DFT results

Q: What does DFT-r2SCAN give for a tantalum interstitial defect (Ta$_\text{i}$) in t-HfO$_2$ (remark: this charge state isn't settled)?
A: The nearest-neighbour distance d$_{NN}$ of Ta (neighbour: O), charge +5 is 1.96 angstrom, the nearest-neighbour distance d$_{NN}$ of Ta (neighbour: O), charge +3 is 2.15 angstrom and the nearest-neighbour distance d$_{NN}$ of Ta (neighbour: O), charge +1 is 2.17 angstrom.